Simulation summary

tetragonal BaLa2MnSe5 (#140)
functional: r2SCAN+rVV10
magnetic moment per atom: 0.00 Bohr magnetons per atom

monoclinic RbGeCl3 (#11)
functional: r2SCAN+rVV10
density: 2.97 g/cm3
E_hull (compound itself excluded from the hull): -28 meV atom⁻¹
cohesive energy per atom: 3.33 eV per atom

monoclinic AgBS3 (#14)
functional: r²SCAN
calculated band-gap energy: 1.71 eV

triclinic ReNF4 (#1)
functional: r2SCAN+rVV10
formation enthalpy: -1.77 eV per atom

monoclinic LiGaSi2O6 (#9)
functional: r²SCAN
calculated smallest direct band-gap energy Eg,dir: 4.97 eV

orthorhombic MnRhIr2Si2 (#31)
functional: r²SCAN
formation enthalpy: -0.70 eV per atom

La2CuTiO6 (P21/c)
functional: r²SCAN
mean atomic volume: 12.3 Å³ per atom

bismuthinite (Bi2S3) (#62)
functional: PBE
magnetic moment per atom: 0.00 Bohr magnetons per atom

tetragonal Co9NiH2 (#83)
functional: r²SCAN
site magnetic moment (max.): 1.85 μB
spontaneous magnetization: 1.73 T
unsigned degree of spin polarisation at EF: 70 %
energy change from FM to the most stable non-FM ordering: 156 meV per magnetic atom

orthorhombic Cs4Cu4S5 (#65)
functional: r²SCAN
formation enthalpy: -0.80 eV per atom

trigonal BaV3S6Cl2 (#150)
functional: r2SCAN+rVV10
bulk modulus K: 29 GPa

orthorhombic TiNb (#65)
functional: r²SCAN
G-modulus: 33 GPa
Young's modulus E: 91 GPa
lab value: Ti0.5Nb0.5 (alloy, β, Im-3m): Young's modulus 85 GPa (polycrystal, annealed 800 C, water quenched)